Relaxed structures from a DFT study of self-trapped holes (a peroxide at charge +2) in amorphous In-Zn oxide (In:Zn = 5:1)

They can include metastable forms and reference structures, such as a clean host or a free molecule. Learned potentials proposed many of the starting structures, and made any amorphous part.

A periodic cell (In60O102Zn12), relaxed in r2SCAN:
174
Lattice="13.2983 0 0 0 13.2983 0 0 0 13.2983" pbc="T T T"
O 5.97 11.217 0.023
Zn 6.265 13.181 0.081
In 1.175 8.587 0.237
In 4.262 7.387 0.271
In 7.981 10.506 0.301
In 0.839 11.766 0.331
In 12.518 5.369 0.416
O 8.601 8.455 0.387
O 0.768 0.667 0.466
In 6.769 5.193 0.548
O 0.474 3.695 0.598
In 10.97 9.007 0.746
O 3.061 12.254 0.737
In 10.126 13.084 0.837
O 3.33 2.584 1
O 3.13 8.951 0.98
O 13.046 9.946 1.103
O 0.556 6.882 1.194
O 10.07 10.954 1.165
O 3.373 5.424 1.336
O 8.56 5.82 1.643
O 5.88 6.969 1.628
O 6.154 0.928 1.685
O 11.5 1.421 1.733
Zn 10.464 3.465 1.696
In 1.875 3.869 2.139
O 11.574 4.917 2.333
In 7.834 7.828 2.3
O 7.604 10.016 2.45
In 4.809 2.254 2.513
O 1.014 12.035 2.512
In 0.106 0.655 2.576
O 6.178 4.168 2.612
O 8.996 2.731 2.659
O 10.184 8.461 2.71
Zn 3.006 12.297 2.754
O 9.295 13.028 2.772
Zn 4.53 6.217 2.887
Zn 10.627 6.573 2.93
In 7.574 0.994 3.119
Zn 0.078 10.418 3.057
In 0.938 7.152 3.203
In 9.684 10.621 3.212
O 1.138 2.228 3.267
In 8.261 4.648 3.39
O 3.696 0.622 3.631
In 10.513 1.326 3.709
O 1.014 5.027 3.719
O 2.96 7.126 3.688
In 6.037 10.601 3.726
O 3.568 3.528 3.799
O 3.965 11.016 3.769
O 12.03 13.195 3.926
O 1.12 9.122 3.979
O 7.636 6.841 4.15
O 12.333 6.929 4.077
O 11.723 10.432 4.201
O 6.705 12.505 4.236
O 5.33 8.801 4.316
O 6.033 1.956 4.487
In 12.19 4.735 4.452
O 10.014 5.436 4.481
In 3.205 9.129 4.505
O 11.432 2.802 4.825
In 5.534 4.009 4.781
O 8.745 1.26 4.935
In 2.392 1.881 4.885
O 4.734 5.849 4.957
In 2.653 5.272 5.071
In 11.715 8.555 5.123
O 8.852 10.748 5.066
Zn 6.024 7.33 5.205
In 5.056 13.287 5.337
O 7.584 4.33 5.374
In 12.213 12.097 5.626
In 8.386 12.669 5.683
In 8.705 6.249 5.977
O 0.701 1.28 6.147
O 9.95 8.062 6.158
In 7.444 2.405 6.28
O 3.541 0.87 6.446
O 2.587 3.555 6.374
O 12.908 4.704 6.437
O 10.759 0.134 6.524
O 1.9 6.516 6.492
O 3.32 9.077 6.63
In 10.998 2.222 6.733
O 0.598 11.506 6.692
O 5.199 11.601 6.693
O 6.786 0.498 6.833
Zn 9.345 9.921 6.784
O 5.605 3.575 7.004
O 6.739 6.987 6.965
O 12.619 8.176 6.983
O 11.209 10.803 7.127
In 0.692 3.103 7.348
O 9.113 2.738 7.418
In 1.543 13.247 7.546
In 0.166 6.325 7.646
O 8.568 11.726 7.568
In 3.968 2.48 7.753
In 3.166 7.361 7.842
O 9.136 5.971 8.035
In 12.962 9.994 7.976
In 4.034 10.449 8.012
In 6.633 12.1 8.147
In 6.137 5.32 8.19
In 10.537 7.565 8.219
O 12.134 2.661 8.346
In 10.399 12.4 8.313
Zn 7.109 8.364 8.407
O 8.926 9.035 8.534
O 2.104 1.854 8.558
O 3.025 12.229 8.785
O 4.269 5.933 8.924
O 6.096 10.073 8.855
O 11.911 6.179 9.105
O 1.457 7.109 9.199
O 0.067 13.007 9.195
O 0.867 4.239 9.273
In 8.926 2.618 9.413
O 3.742 8.768 9.391
O 11.617 9.014 9.494
O 10.011 0.801 9.596
O 4.929 1.917 9.565
O 7.167 4.007 9.597
O 0.893 10.224 9.596
O 6.761 6.921 9.726
In 12.089 4.128 9.915
In 8.518 5.728 10.116
O 6.713 12.697 10.15
O 10.356 11.697 10.288
In 4.459 0.049 10.361
In 1.563 2.408 10.449
O 10.044 4.097 10.355
In 1.586 12.011 10.444
In 9.674 9.598 10.464
In 4.872 7.186 10.629
In 1.992 8.744 10.558
In 11.967 0.224 10.67
In 1.615 5.621 10.742
O 9.702 7.324 10.812
In 6.08 10.48 10.96
O 12.872 2.22 11.083
In 6.177 2.616 11.146
In 11.82 7.3 11.113
O 4.199 11.416 11.052
In 8.72 13.025 11.083
O 2.411 0.573 11.212
Zn 12.578 10.171 11.162
O 8.188 1.979 11.336
O 2.675 3.9 11.413
O 8.074 10.476 11.46
O 12.928 5.452 11.55
O 2.816 7.107 11.724
O 0.224 8.382 11.687
O 13.134 11.974 11.759
O 5.101 8.836 12.021
O 11.027 9.477 12.057
O 5.027 0.905 12.236
Zn 9.356 3.531 12.167
O 1.954 10.379 12.233
O 8.267 5.199 12.259
O 10.935 0.625 12.443
O 5.197 5.936 12.369
Zn 9.252 6.786 12.877
O 5.882 3.459 13.004
In 3.938 4.25 12.989
In 3.954 10.555 13.051
O 8.263 12.761 13.122
In 3 0.863 13.21
In 12.504 2.119 13.178
O 10.972 3.649 13.164
O 11.174 6.966 13.295

A periodic cell (In60O102Zn12), relaxed in r2SCAN:
174
Lattice="13.2983 0 0 0 13.2983 0 0 0 13.2983" pbc="T T T"
In 3.071 0.875 0.007
In 12.571 2.245 0.006
O 8.143 12.75 0.002
In 4.216 7.336 0.161
In 1.227 8.569 0.203
Zn 6.201 13.176 0.192
In 6.803 5.327 0.26
O 8.412 8.413 0.265
In 8.005 10.513 0.273
In 0.948 11.767 0.414
O 0.87 0.711 0.529
In 12.539 5.471 0.452
O 0.482 3.797 0.677
In 11.094 9.063 0.703
O 3.147 12.233 0.804
In 10.138 13.016 0.792
O 3.189 8.889 1.022
O 3.356 2.61 1.095
O 13.096 9.931 1.121
O 3.311 5.42 1.219
O 10.079 10.928 1.193
O 0.559 6.947 1.261
O 5.906 6.916 1.44
O 11.574 1.181 1.549
Zn 10.035 4.102 1.556
O 8.534 5.626 1.556
O 6.09 1.018 1.733
In 1.88 3.873 2.204
In 7.762 7.837 2.225
O 11.532 5.108 2.323
O 7.608 10.015 2.39
In 0.157 0.607 2.603
O 8.945 2.866 2.618
O 10.104 8.459 2.565
O 1.091 12.002 2.587
In 4.776 2.304 2.663
Zn 4.601 5.959 2.677
O 9.312 13.125 2.731
Zn 3.106 12.256 2.82
O 5.907 4.4 2.889
In 7.588 1.046 3.084
Zn 10.677 6.729 3.098
Zn 0.166 10.344 3.063
In 9.694 10.537 3.199
O 1.128 2.228 3.311
In 1.039 7.131 3.263
In 8.079 4.725 3.44
In 10.517 1.475 3.504
O 3.677 0.641 3.688
O 3.183 6.902 3.705
O 0.981 5.048 3.753
O 4.125 11.007 3.812
O 3.505 3.604 3.902
O 1.355 9.092 3.891
In 6.232 10.603 3.887
O 12.01 13.291 3.938
O 7.566 6.809 4.063
O 11.783 10.419 4.135
O 12.392 7.049 4.193
O 5.495 8.724 4.175
O 6.736 12.595 4.207
In 3.409 9.057 4.397
O 6.016 2.046 4.516
In 12.167 4.79 4.462
O 9.985 5.472 4.48
O 11.446 2.837 4.747
O 8.778 1.335 4.876
In 2.361 1.871 4.956
In 5.409 4.1 4.998
O 8.664 10.717 4.953
In 2.623 5.276 5.168
Zn 5.923 7.25 5.232
In 5.085 0.002 5.347
In 11.799 8.681 5.303
O 7.52 4.41 5.449
In 12.213 12.142 5.592
In 8.441 12.719 5.62
O 4.64 5.846 5.846
In 8.698 6.287 5.965
O 9.936 8.075 6.108
O 0.71 1.229 6.205
In 7.473 2.42 6.24
O 2.548 3.558 6.434
O 1.746 6.656 6.395
O 10.673 0.114 6.466
O 3.585 0.88 6.473
O 12.869 4.658 6.472
O 3.566 8.962 6.522
In 10.985 2.215 6.639
O 5.282 11.555 6.625
Zn 9.241 9.876 6.687
O 6.844 0.501 6.816
O 6.856 7.07 6.934
O 11.116 10.699 6.877
O 0.435 11.609 6.895
O 5.665 3.483 7.086
O 12.571 8.236 7.165
O 9.139 2.759 7.391
In 0.67 3.05 7.397
O 8.508 11.624 7.456
In 0.116 6.324 7.639
In 1.625 13.244 7.638
In 3.199 7.262 7.712
In 4.004 2.484 7.81
In 4.081 10.389 7.94
O 9.194 5.962 8.001
In 6.093 5.365 8.077
In 6.635 12.124 8.134
In 10.55 7.553 8.182
In 12.701 10.184 8.205
In 10.291 12.358 8.211
O 12.08 2.501 8.335
Zn 7.126 8.399 8.407
O 8.953 9.049 8.537
O 2.196 1.881 8.563
O 3.129 12.154 8.745
O 4.248 5.897 8.917
O 6.087 10.071 8.881
O 11.885 6.075 9.101
O 1.47 6.921 9.191
O 0.788 4.056 9.349
O 3.655 8.708 9.302
In 8.816 2.502 9.365
O 0.544 0.062 9.529
O 9.444 0.479 9.479
O 4.99 1.919 9.603
O 7.155 4.006 9.554
O 11.563 8.861 9.578
O 6.764 6.911 9.664
O 0.882 10.241 9.653
O 11.454 11.572 9.684
In 12.041 4.014 9.901
In 8.527 5.678 10.014
O 6.577 12.657 10.159
O 10.009 3.964 10.283
In 4.502 0.075 10.429
In 1.43 2.119 10.443
In 4.853 7.219 10.524
In 1.881 8.613 10.457
In 9.663 9.482 10.488
In 1.827 11.893 10.564
In 12.113 0.039 10.736
In 1.63 5.448 10.746
O 9.705 7.293 10.793
In 11.875 7.186 11.024
In 6.071 10.544 10.969
O 4.098 11.431 11.104
O 12.738 2.126 11.22
In 6.161 2.687 11.165
Zn 12.568 10.237 11.223
O 2.53 0.529 11.332
O 8.191 10.711 11.348
In 8.55 13.102 11.257
O 8.146 2.019 11.389
O 2.598 3.704 11.44
O 12.93 5.385 11.581
O 2.711 7.081 11.738
O 0.141 8.414 11.697
O 5.105 8.823 11.939
O 13.281 11.967 11.886
O 10.548 0.187 12.118
Zn 9.384 3.479 12.112
O 8.353 5.225 12.144
O 10.911 9.794 12.095
O 5.124 5.894 12.204
O 5.079 0.948 12.3
O 1.983 10.3 12.321
Zn 9.281 6.877 12.758
O 5.899 3.516 13.047
In 3.901 4.179 12.952
In 3.975 10.498 13.089
O 10.924 3.652 13.215
O 11.2 7.058 13.198
O 5.981 11.185 13.203

A periodic cell (In60O102Zn12, charge +2), relaxed in r2SCAN:
174
Lattice="13.2983 0 0 0 13.2983 0 0 0 13.2983" pbc="T T T"
In 2.913 0.812 0.047
In 12.475 2.203 0.014
In 4.108 7.258 0.13
In 1.184 8.522 0.135
O 8.062 12.75 0.095
In 6.782 5.331 0.278
Zn 6.112 13.139 0.333
In 12.448 5.448 0.442
In 7.939 10.496 0.375
In 0.862 11.73 0.416
O 0.764 0.656 0.521
O 8.272 8.371 0.47
O 0.401 3.769 0.609
In 11.075 9.113 0.742
O 3.03 12.161 0.827
O 3.131 8.822 1.043
In 10.037 13.015 0.951
O 3.277 2.574 1.122
O 13.09 9.932 1.088
O 3.243 5.36 1.18
O 0.518 6.908 1.21
O 10.004 10.929 1.256
O 5.773 6.845 1.431
O 8.493 5.499 1.548
O 11.509 1.206 1.613
Zn 9.974 4.055 1.581
O 6.092 1.066 1.791
In 1.787 3.869 2.138
O 11.463 5.107 2.324
In 7.321 7.969 2.396
O 7.546 10.101 2.52
In 0.079 0.588 2.625
O 1.015 11.997 2.616
In 4.72 2.287 2.68
O 8.91 2.845 2.693
Zn 4.514 5.843 2.665
O 10.291 8.541 2.66
O 5.835 4.35 2.932
Zn 3.034 12.208 2.851
O 9.268 13.112 2.881
Zn 10.572 6.722 3.067
Zn 0.13 10.325 3.075
In 7.556 1.082 3.163
O 1.078 2.222 3.246
In 0.966 7.084 3.226
In 9.616 10.517 3.272
In 8.019 4.721 3.481
In 10.468 1.499 3.573
O 3.628 0.61 3.686
O 0.922 5.007 3.734
O 3.136 6.817 3.673
O 1.331 9.037 3.82
O 4.07 10.919 3.777
O 5.579 8.64 3.938
O 11.952 0.028 3.983
O 3.44 3.592 3.955
O 7.475 6.761 4.099
O 12.362 6.994 4.22
In 3.416 8.945 4.166
O 11.774 10.456 4.191
In 6.184 10.632 4.156
O 6.726 12.644 4.235
In 12.1 4.808 4.476
O 9.917 5.492 4.493
O 5.936 2.041 4.575
O 11.416 2.864 4.788
In 2.304 1.91 4.885
O 8.722 1.385 4.98
In 5.341 4.078 5.053
O 8.606 10.745 5.056
In 2.529 5.216 5.172
In 11.721 8.652 5.234
In 5.08 0.048 5.338
Zn 5.761 7.307 5.299
O 7.442 4.42 5.532
In 12.127 12.138 5.598
In 8.394 12.757 5.697
O 4.551 5.813 5.928
In 8.642 6.344 5.968
O 0.651 1.239 6.111
O 9.879 8.14 6.112
In 7.386 2.433 6.334
O 1.715 6.677 6.343
O 3.871 8.664 6.291
O 3.485 0.847 6.412
O 5.45 11.356 6.368
O 10.63 0.129 6.502
O 2.501 3.501 6.542
O 12.86 4.654 6.494
In 10.918 2.217 6.645
Zn 9.207 9.95 6.764
O 0.451 11.624 6.831
O 6.707 0.51 6.872
O 6.792 7.098 6.944
O 11.088 10.749 6.957
O 5.546 3.408 7.142
O 12.53 8.284 7.139
In 1.749 13.169 7.282
In 0.595 2.993 7.398
O 9.086 2.676 7.463
In 0.091 6.371 7.581
In 3.262 7.088 7.627
O 8.465 11.736 7.587
In 4.299 10.114 7.682
In 3.886 2.362 7.897
In 6.071 5.336 8.034
O 9.216 6.051 7.994
In 10.561 7.655 8.164
In 12.756 10.216 8.175
In 6.506 12.16 8.184
In 10.305 12.378 8.264
O 12.017 2.506 8.362
Zn 7.142 8.394 8.42
O 3.179 11.921 8.457
O 1.962 1.556 8.607
O 8.94 9.09 8.582
O 4.334 12.838 8.609
O 6.096 10.101 8.893
O 4.259 5.817 8.966
O 11.89 6.168 9.095
O 1.479 6.861 9.138
O 3.683 8.619 9.151
In 8.979 2.471 9.434
O 0.817 3.993 9.373
O 7.229 4.076 9.447
O 1.097 10.308 9.488
O 11.887 11.873 9.478
O 11.536 9.026 9.605
O 9.746 0.475 9.734
O 6.77 6.934 9.669
O 4.777 2.16 9.815
In 12.046 4.106 9.849
In 8.551 5.745 9.989
O 10.041 4.033 10.309
In 1.886 8.576 10.323
O 6.657 12.729 10.269
In 1.508 2.24 10.521
In 4.866 7.199 10.507
In 4.626 0.206 10.643
In 9.561 9.435 10.583
In 2.003 11.725 10.713
In 1.6 5.476 10.764
In 11.902 0.09 10.877
O 9.692 7.325 10.866
In 6.229 3.046 11.01
In 11.844 7.23 11.043
In 6.034 10.542 11.011
O 4.09 11.476 11.136
O 2.415 0.462 11.245
O 12.787 1.987 11.2
Zn 12.509 10.278 11.172
O 8.109 2.099 11.347
In 8.474 13.186 11.384
O 2.564 3.758 11.497
O 8.115 10.643 11.455
O 12.885 5.402 11.552
O 0.128 8.488 11.585
O 2.621 7.124 11.735
O 0.038 12.006 11.744
O 5.024 8.812 11.912
Zn 9.346 3.579 12.133
O 8.295 5.274 12.11
O 10.874 9.902 12.123
O 5.07 5.847 12.176
O 10.475 0.258 12.326
O 1.974 10.272 12.341
O 4.886 0.896 12.555
Zn 9.209 6.902 12.894
O 5.936 3.494 13.001
In 3.926 4.074 12.986
O 10.889 3.656 13.222
O 11.162 7.106 13.202
In 3.948 10.446 13.171
O 5.919 11.153 13.258

A periodic cell (In60O102Zn12, charge +2), relaxed in HSE06:
174
Lattice="13.2983 0 0 0 13.2983 0 0 0 13.2983" pbc="T T T"
In 2.902 0.788 0.05
In 12.473 2.205 0.028
O 8.044 12.723 0.047
In 4.089 7.236 0.097
In 1.187 8.508 0.12
In 6.769 5.329 0.244
In 12.437 5.452 0.446
In 7.919 10.463 0.365
In 0.872 11.72 0.435
Zn 6.101 13.116 0.355
O 0.769 0.639 0.534
O 8.224 8.344 0.511
O 0.38 3.77 0.626
In 11.104 9.129 0.733
O 3.023 12.147 0.839
In 10.003 13.001 0.934
O 3.128 8.792 1.006
O 3.282 2.552 1.123
O 13.105 9.925 1.084
O 3.226 5.324 1.161
O 0.507 6.91 1.202
O 9.972 10.92 1.264
O 5.743 6.812 1.406
O 8.452 5.439 1.53
O 11.514 1.179 1.602
Zn 9.969 4.051 1.597
O 6.093 1.066 1.809
In 1.778 3.834 2.135
O 11.464 5.112 2.324
In 7.237 7.965 2.395
O 7.529 10.08 2.537
In 0.066 0.577 2.628
Zn 4.489 5.803 2.642
O 10.364 8.55 2.641
O 1.003 11.996 2.623
In 4.707 2.259 2.696
O 8.91 2.853 2.734
O 9.251 13.171 2.836
Zn 3.021 12.206 2.868
O 5.821 4.333 2.954
Zn 10.591 6.728 3.076
Zn 0.148 10.309 3.084
In 7.553 1.095 3.177
O 1.111 2.179 3.239
In 0.973 7.056 3.206
In 9.612 10.448 3.262
In 8.005 4.727 3.478
In 10.466 1.496 3.568
O 3.641 0.592 3.723
O 0.935 4.986 3.729
O 3.129 6.797 3.67
O 1.334 8.998 3.816
O 4.037 10.868 3.751
O 5.566 8.634 3.948
O 11.954 0.043 4.006
O 3.446 3.568 3.973
O 7.49 6.767 4.082
In 6.12 10.643 4.101
O 12.385 6.981 4.232
In 3.4 8.91 4.2
O 11.811 10.443 4.225
O 6.715 12.625 4.244
In 12.106 4.809 4.481
O 9.918 5.504 4.491
O 5.948 2.03 4.583
O 11.402 2.877 4.782
In 2.314 1.911 4.898
O 8.723 1.353 4.991
O 8.699 10.776 5.048
In 5.348 4.061 5.054
In 2.539 5.211 5.171
In 11.775 8.643 5.241
Zn 5.801 7.276 5.279
In 5.096 0.06 5.373
O 7.447 4.415 5.525
In 12.12 12.14 5.61
In 8.375 12.741 5.693
O 4.572 5.804 5.903
In 8.676 6.351 5.966
O 0.683 1.281 6.132
O 9.927 8.146 6.106
In 7.398 2.428 6.326
O 3.847 8.686 6.311
O 3.496 0.864 6.433
O 1.749 6.668 6.352
O 5.431 11.373 6.375
O 10.667 0.149 6.529
O 12.889 4.689 6.489
In 10.918 2.221 6.633
O 2.512 3.518 6.555
Zn 9.26 9.971 6.759
O 6.711 0.511 6.879
O 6.827 7.087 6.931
O 0.446 11.677 6.862
O 11.107 10.786 6.994
O 5.554 3.406 7.14
O 12.563 8.32 7.149
In 1.757 13.204 7.3
O 9.089 2.684 7.45
In 0.608 3.025 7.402
In 0.113 6.406 7.567
In 3.275 7.101 7.63
O 8.468 11.756 7.582
In 4.291 10.133 7.686
In 3.89 2.378 7.904
In 6.086 5.345 7.992
O 9.249 6.084 7.99
In 10.583 7.688 8.158
In 12.76 10.257 8.198
In 6.51 12.161 8.188
O 12.01 2.576 8.33
In 10.298 12.417 8.274
Zn 7.158 8.412 8.408
O 3.198 11.941 8.452
O 1.972 1.582 8.621
O 8.957 9.103 8.572
O 4.333 12.825 8.632
O 4.305 5.848 8.934
O 6.083 10.111 8.884
O 11.915 6.213 9.081
O 1.494 6.837 9.142
O 3.67 8.623 9.15
In 9.008 2.5 9.416
O 0.797 3.985 9.4
O 7.239 4.123 9.412
O 1.092 10.308 9.518
O 11.863 11.902 9.498
O 11.535 9.043 9.608
O 9.7 0.501 9.723
O 6.787 6.967 9.664
O 4.797 2.153 9.812
In 12.032 4.172 9.788
In 8.552 5.781 9.968
O 10.048 4.064 10.288
In 1.878 8.555 10.31
O 6.661 12.714 10.277
In 1.486 2.23 10.532
In 4.89 7.205 10.486
In 9.557 9.428 10.58
In 4.631 0.204 10.654
In 2.009 11.71 10.742
In 1.57 5.468 10.785
In 11.915 0.053 10.938
In 6.238 3.098 10.949
O 9.704 7.33 10.863
In 6.014 10.523 11.009
In 11.838 7.243 11.05
O 4.092 11.472 11.145
O 2.408 0.45 11.243
O 12.802 1.926 11.24
Zn 12.511 10.264 11.183
O 8.103 2.151 11.308
In 8.447 13.271 11.377
O 2.542 3.751 11.499
O 12.858 5.413 11.549
O 8.059 10.513 11.475
O 0.127 8.482 11.581
O 2.569 7.117 11.747
O 0.04 11.983 11.774
O 4.998 8.799 11.89
Zn 9.36 3.632 12.113
O 8.281 5.306 12.087
O 5.045 5.847 12.146
O 10.863 9.897 12.124
O 10.441 0.242 12.318
O 1.973 10.275 12.358
O 4.858 0.848 12.573
O 5.918 3.511 12.931
Zn 9.201 6.926 12.898
In 3.912 4.048 12.976
O 10.879 3.643 13.235
O 11.159 7.116 13.203
In 3.941 10.433 13.178
O 5.902 11.118 13.291

A periodic cell (In60O102Zn12), relaxed in HSE06:
174
Lattice="13.2983 0 0 0 13.2983 0 0 0 13.2983" pbc="T T T"
In 3.062 0.873 0.007
In 12.571 2.256 0.02
In 4.207 7.33 0.137
In 6.795 5.342 0.216
In 1.226 8.574 0.189
Zn 6.198 13.169 0.208
O 8.372 8.4 0.262
In 7.992 10.496 0.266
In 0.957 11.775 0.412
O 0.871 0.71 0.536
In 12.542 5.484 0.461
O 0.464 3.803 0.706
In 11.118 9.079 0.689
O 3.144 12.239 0.796
In 10.119 13.014 0.779
O 3.185 8.88 0.974
O 3.364 2.597 1.099
O 13.104 9.93 1.11
O 3.301 5.4 1.207
O 10.061 10.928 1.207
O 0.559 6.961 1.254
O 5.887 6.895 1.418
O 11.581 1.168 1.542
O 8.499 5.614 1.548
Zn 10.034 4.11 1.574
O 6.092 1.023 1.752
In 1.876 3.841 2.214
In 7.74 7.809 2.2
O 11.537 5.118 2.325
O 7.598 9.981 2.392
O 10.13 8.45 2.526
In 0.14 0.599 2.603
O 1.075 12.005 2.572
In 4.761 2.277 2.683
O 8.944 2.887 2.652
Zn 4.586 5.924 2.661
O 9.296 13.198 2.682
Zn 3.088 12.265 2.82
O 5.899 4.386 2.917
In 7.585 1.062 3.094
Zn 10.687 6.731 3.112
Zn 0.186 10.33 3.062
In 1.045 7.107 3.249
In 9.709 10.466 3.193
O 1.159 2.183 3.309
In 8.061 4.731 3.439
In 10.513 1.477 3.504
O 3.693 0.619 3.72
O 3.173 6.887 3.701
O 4.083 10.94 3.728
O 0.99 5.031 3.754
In 6.157 10.601 3.784
O 3.507 3.578 3.91
O 1.359 9.058 3.885
O 12.005 -0.001 3.953
O 7.585 6.812 4.046
O 12.408 7.038 4.201
O 5.483 8.74 4.236
O 11.811 10.39 4.154
O 6.716 12.554 4.214
In 3.397 9.027 4.421
O 6.029 2.035 4.523
In 12.169 4.789 4.472
O 9.988 5.476 4.485
O 11.437 2.841 4.751
O 8.778 1.302 4.88
O 8.774 10.747 4.948
In 2.372 1.87 4.973
In 5.417 4.08 5.006
In 2.634 5.274 5.17
Zn 5.953 7.233 5.224
In 11.837 8.664 5.315
In 5.112 0.026 5.381
O 7.531 4.399 5.447
In 12.188 12.132 5.597
In 8.422 12.697 5.606
O 4.654 5.829 5.802
In 8.723 6.275 5.972
O 9.972 8.066 6.114
O 0.74 1.261 6.229
In 7.493 2.413 6.235
O 2.558 3.568 6.439
O 1.771 6.643 6.411
O 10.701 0.125 6.495
O 3.605 0.907 6.48
O 12.894 4.683 6.47
O 3.53 8.986 6.542
In 10.993 2.208 6.639
Zn 9.28 9.882 6.685
O 5.243 11.6 6.674
O 6.855 0.498 6.81
O 6.883 7.036 6.931
O 11.124 10.717 6.902
O 0.418 11.642 6.9
O 5.67 3.482 7.094
O 12.594 8.258 7.179
O 9.147 2.742 7.39
In 0.687 3.076 7.404
O 8.504 11.63 7.446
In 0.127 6.346 7.634
In 3.189 7.286 7.725
In 1.603 13.263 7.662
In 4.008 2.483 7.819
O 9.223 5.976 8.005
In 4.066 10.406 7.953
In 6.102 5.361 8.073
In 6.641 12.119 8.136
In 10.562 7.57 8.186
In 12.7 10.217 8.215
In 10.275 12.375 8.216
O 12.088 2.547 8.313
Zn 7.133 8.392 8.402
O 8.958 9.047 8.537
O 2.2 1.903 8.577
O 3.092 12.152 8.756
O 4.277 5.938 8.89
O 6.076 10.067 8.877
O 11.904 6.098 9.1
O 1.473 6.913 9.196
O 3.638 8.719 9.309
In 8.821 2.51 9.36
O 0.782 4.055 9.372
O 9.385 0.477 9.465
O 7.17 4.012 9.543
O 0.549 0.08 9.553
O 4.986 1.914 9.616
O 11.551 8.879 9.583
O 6.771 6.907 9.662
O 0.873 10.243 9.662
O 11.468 11.618 9.668
In 12.04 4.036 9.877
In 8.533 5.684 10.002
O 6.571 12.646 10.153
O 10.02 3.964 10.27
In 1.868 8.609 10.448
In 4.507 0.077 10.454
In 1.426 2.119 10.45
In 4.861 7.229 10.51
In 9.644 9.458 10.496
In 1.82 11.898 10.565
In 12.128 0.036 10.767
In 1.608 5.451 10.764
O 9.715 7.288 10.789
In 11.878 7.196 11.024
In 6.065 10.537 10.961
O 4.112 11.435 11.103
O 12.746 2.113 11.244
In 6.168 2.681 11.152
Zn 12.554 10.243 11.217
O 2.535 0.533 11.336
O 8.167 10.669 11.348
In 8.538 13.115 11.251
O 8.143 2.03 11.376
O 2.579 3.716 11.457
O 12.917 5.398 11.589
O 2.687 7.085 11.733
O 0.138 8.421 11.694
O 5.099 8.821 11.918
O 13.281 11.965 11.896
O 10.533 0.163 12.108
Zn 9.392 3.498 12.099
O 8.355 5.242 12.129
O 10.894 9.797 12.092
O 5.104 5.904 12.185
O 5.08 0.946 12.31
O 1.981 10.321 12.32
Zn 9.291 6.89 12.756
O 5.889 3.542 13.001
In 3.893 4.172 12.952
In 3.969 10.502 13.076
O 10.911 3.64 13.233
O 11.209 7.073 13.194
O 5.97 11.166 13.226
O 8.135 12.726 13.27
